Formula	Space group	Functional	Result
Mg2ZnSb2	P3m1, #156	DFT (r2SCAN)	incompressibility 49 GPa
Ni6SiB2	Immm, #71	DFT (r2SCAN)	volume per atom 9.3 Å^3/atom
Ag5Au5Zn2	C2/m, #12	DFT (r2SCAN)	bare Drude plasma energy 7.26 eV; lowest principal unscreened plasma frequency 7.05 eV; negative of the ratio of the real to the imaginary part of the permittivity at 633 nm 4.6; solar absorptivity of the opaque material 15 %; daylight transmission at 10 nm thickness 51 %; hyperbolic bandwidth 0.00 eV
CsSb2F7	C2/c, #15	r2SCAN shifted to the HSE06 gap	n (λ = 589 nm, E at 38° to c) 1.60; refractive index nb at 589 nm 1.65; refractive index at 589 nm in a direction 37° from the a axis 1.67
Mo6Cr7	R-3m, #166	DFT (r2SCAN)	avg. Bader charge (Mo) 0.05 e; avg. Bader charge (Cr) -0.04 e
C12N2F10	C2/c, #15	r2SCAN+rVV10	distance to the convex hull 383 meV atom⁻¹; E_coh 5.31 eV per atom; mass density 2.26 g/cm³
YBi(BO3)2	R-3, #148	DFT (r2SCAN)	CBM effective mass 1.10 m_0
K2MgHfSe4	P2/m, #10	r2SCAN+rVV10	me*[010] 0.22 m_0; conduction-band effective mass along the [101] axis 1.1 m_0; electron effective mass me* at 8° to [10−1] 28 m_0